Calculated properties

Crystal; System; Method; Remark; Result
a-InZnO (In:Zn = 1:1); In atom (bonded to 6 O at 2.10 to 2.28 Å), non-defective cell, melt-quench realization 6; HSE06 on r2SCAN geometries; "such values missed their lab check, which had only other elements; a learned potential made the glass"; quadrupole coupling constant C_Q of ¹¹⁵In 151 MHz
(1̄11)-oriented monoclinic ZrO₂ after surface hydroxylation (4.5 × 10¹⁴ OH/cm² in bridging sites); "surface Zr atom (bonded to 6 O and H; 1.8 Å below the adsorbate-free surface's top heavy atom) beside intact adsorbed SiH2(NHtBu)2, 0.75 nm⁻² coverage"; HSE06 ΔSCF on r2SCAN+rVV10 geometries; "its lab check passed, but had no case like this; its calibration, in a metal, may not carry over; a bond of the surface opens; less sure for a transition metal in a compound"; Zr 3d5/2 BE (vs. E_vac of the adsorbate-free surface, one-point calibration to experiment) 186.18 eV